compound  symmetry  system  functional  result
CoFe6Mn  P4/mmm, no. 123  under biaxial strain of -1.5% in the (001) plane  TPSS  N(E) within ~0.2 eV of EF 0.653 states/eV per atom; electron spin polarization in an energy window around EF 17.90 %; largest atomic spin magnetic moment 2.361 Bohr magnetons
AlSi3  P-6m2, no. 187  -  rSCAN  N(E) within ~0.2 eV of EF 0.361 states/eV per atom
NiFe5  Cmmm, no. 65  -  DFT (PBEsol)  N(E) within ~0.2 eV of EF 0.870 states/eV per atom; electron spin polarization in an energy window around EF -45.25 %; largest atomic spin magnetic moment 2.749 Bohr magnetons
TaZn3  Pm-3m  -  r2SCAN+rVV10  N(E) within ~0.2 eV of EF 0.293 states/eV per atom; average electron speed at the Fermi level 6.271 10⁵ m/s
GeSn2C3  P3m1, no. 156  under an applied pressure of 6 GPa  rev-vdW-DF2  N(E) within ~0.2 eV of EF 0.250 states/eV per atom
Co3PtGe2Si2  Pm, no. 6  -  MS2  N(E) within ~0.2 eV of EF 0.313 states/eV per atom
Tl2Ru  I41/amd, no. 141  -  r2SCAN+D3(BJ)-ATM+SOC  N(E) within ~0.2 eV of EF 0.574 states/eV per atom
Sn2Ni3Sb2  C2/m, no. 12  under biaxial strain of +2% in the (100) plane  optB88-vdW  N(E) within ~0.2 eV of EF 0.503 states/eV per atom; energy relative to the unstrained structure 5.857 meV per atom; mean in-plane stress σ∥ (positive = tensile) 2.378 GPa
BiTe (bismuth monotelluride)  Fm-3m, no. 225  -  DFT (PBEsol)  N(E) within ~0.2 eV of EF 0.756 states/eV per atom; average electron speed at the Fermi level 12.37 10⁵ m/s
VZr2HfN4  P4mm, no. 99  -  DFT (PBEsol)  N(E) within ~0.2 eV of EF 0.528 states/eV per atom; electron spin polarization in an energy window around EF 32.81 %; largest atomic spin magnetic moment 1.173 Bohr magnetons
CoWHf  Fmmm, no. 69  under biaxial strain of -1.5% in the (100) plane  DFT (PBEsol)  N(E) within ~0.2 eV of EF 0.819 states/eV per atom; mean in-plane stress σ∥ (positive = tensile) -6.456 GPa
Pd4SiGe  P-6m2, no. 187  under an applied pressure of 9 GPa  DFT (PBEsol)  N(E) within ~0.2 eV of EF 0.447 states/eV per atom